Q: What does r²SCAN give for an In atom (neighbours O at 1.99, 2.03, 2.07 and 2.11 Å; nearest metal Zn at 3.27 Å; 4.49 Å from the defect) at an O vacancy (charge +1; the missing O was bonded to 2 In, 1 Ga and 1 Zn; nearest metals Ga at 1.8 Å, Zn at 2.3 Å, In at 2.4 Å, In at 3.1 Å and Ga at 3.7 Å) in InGaZnO4 (amorphous, low density, 5.24 g/cm³) (remark: not checked against measurements; a learned potential made the glass; this method's Ga and In couplings were 30 to 70% too small in two measured radicals; the isotropic part lacks core polarization; this form is never the stable one in HSE06)?
A: The isotropic hyperfine constant A_iso of ¹¹⁵In is 107 MHz, the smallest-magnitude principal value of the ¹¹⁵In hyperfine tensor is 106 MHz, the intermediate-magnitude principal value of the ¹¹⁵In hyperfine tensor is 106 MHz and the largest-magnitude principal value of the ¹¹⁵In hyperfine tensor is 110 MHz.